DFT results

Task: estimate the vdW-DF result for Mg3Cd2HgS6 [P3m1].
Answer: mean electron mass 0.20 electron masses

Task: estimate the DFT-PBEsol result for Cu2 Mg1 S4 Si1 [I-42m] (+1.5% biaxial strain in the (001) plane).
Answer: theoretical band gap 1.6 eV
In experiments on unstrained Cu2 Mg1 S4 Si1 (orthorhombic, Pmn21), the band gap is 3.2 eV.

Q: What does optB88-vdW give for N3 Nb1 Ta2 [Ima2]?
A: The density of states within about 0.4 eV of the Fermi level is 0.129 states/eV per atom.

Task: estimate the HISS+SOC result for InGa2Al3As6 [P3m1].
Answer: theoretical smallest direct gap 1.449 eV

Q: What does DFT-PBEsol give for Hf1 N1 Ta2 [P4/nmm]?
A: The energy of formation is -0.9 eV per atom.

Q: What does MS2 give for AlB2-type manganese diboride [P6/mmm] (+1.5% uniaxial strain along [1-100])?
A: The net moment is 0.0 μB per atom.
Measurements on unstrained MnB2 (AlB2 type, P6/mmm) find a saturation moment per atom of 0.0633 μB.

Q: What does DFT-PBEsol give for Cu2 Mg1 Zn3 [P6/mmm]?
A: The lowest optical phonon at the zone centre (negative if imaginary) is 20.15 cm⁻¹, the resistivity from phonons at 300 K (in the basal plane) is 11.91 μΩ cm, the resistivity from phonons at 300 K (along c) is 6.447 μΩ cm, the electron-phonon coupling constant λ is 0.365 and the electrons' mean free path at 300 K is 12.36 nm.

Task: estimate the DFT-PBEsol result for Ge3 N8 Si1 Sn2 [R3m].
Answer: shear modulus (Hill average) 128.5 GPa, Young's modulus (Hill average) 321.8 GPa, elastic constant C11 412.4 GPa, elastic constant C12 135.7 GPa and elastic constant C13 102.5 GPa